Calculated properties

1. Al3N4Y (P3m1), in the unit cell of ScAl3N4: GGA-PBEsol mean distance to the nearest neighbour 1.891 Å, mean distance from the Y site to its 4 nearest neighbours 2.125 Å
2. InScAl2O6 (P21/c): HSE theoretical smallest direct gap 3.474 eV
3. CHfMoN (I-4m2): SevenNet-0 (machine-learned potential) energy of formation -0.78 eV per atom
4. HfS4Sn (Cmmm), biaxial ε∥ = -1.6%, (001) plane: GGA-PBE volume 23.0 Å³ per atom
5. Ca2LaNbO6 (Pmm2): GGA-PBEsol density 4.000 g/cm³, mean distance to the nearest neighbour 2.042 Å, lattice constant a 3.887 Å, lattice constant b 7.766 Å, lattice constant c 5.610 Å, mean distance from the La site to its 5 nearest neighbours 2.305 Å
6. Mo2TaW3 (Cm), -3% uniaxial strain parallel to [010]: GGA-PBEsol volume 15.7 Å³ per atom
7. Co9GdMn2Ni (Imm2): PBE+U lattice constant a 4.711 Å, lattice constant b 8.323 Å, lattice constant c 8.352 Å
8. CuNi (Pm-3m): LAK (remark: doubtful: it includes the strain energy of another functional's geometry) energy relative to the CuPt type structure 57.72 meV/atom